- MnRuPdAl (F-43m, No. 216): HSE06 hybrid DFT (remark: not the ground state) calculated band-gap energy 0.0 eV
- ZrC2 (P6/mmm), on the lattice of ZrB2: N12-SX calculated band-gap energy 0.0 eV
- Ba2LaRuO6 (P-1, No. 2): rev-vdW-DF2 (remark: not the ground state; doubtful: the gap is so narrow that the bands may be crossed or inverted) calculated band-gap energy 0.1 eV
- Ga2TaNbO8 (P2, No. 3): PBEsol+DMFT calculated band-gap energy 4.6 eV
- LaTeCl (P4/nmm, No. 129): GW (G₀W₀@HSE06) calculated band-gap energy 1.5 eV
- InNbF6 (Fm-3m, No. 225): r2SCAN meta-GGA calculated band-gap energy 3.0 eV
- Na2PtSe2 (Cmc2_1, No. 36), uniaxially strained by +2.4% along [010], zero transverse strain: HSE06 hybrid DFT calculated band-gap energy 1.9 eV
- Ga4Te2SeS (R3m, No. 160): HISS calculated band-gap energy 1.7 eV
- Mg2AgZn2Hg (C2/m), +0.75% biaxial strain in the (001) plane: HSE06 hybrid DFT calculated band-gap energy 0.0 eV
- ordered Ga0.5Al0.5N (P3m1, No. 156), biaxial ε∥ = -2.4%, (10-10) plane: LC-ωPBE calculated band-gap energy 9.9 eV
- MoSi (Pm-3m): r2SCAN meta-GGA calculated band-gap energy 0.0 eV
- CdGa2Se4 (P-42m, No. 111), same cell size and shape as ZnGa2Se4: HISS calculated band-gap energy 2.6 eV [experiment: unstrained CdGa2Se4 (defect chalcopyrite, I-4): band gap 2.43 eV (298 K)]
- WN2 (Fd-3m): HSE06 hybrid DFT calculated band-gap energy 1.3 eV
- La2In2Se5S (Cm, No. 8): r2SCAN0 calculated band-gap energy 1.7 eV
- PtCu (Pmma, No. 51): r2SCAN meta-GGA calculated band-gap energy 0.0 eV
- CaLi2InS4 (I-42m): HSEsol calculated band-gap energy 0.0 eV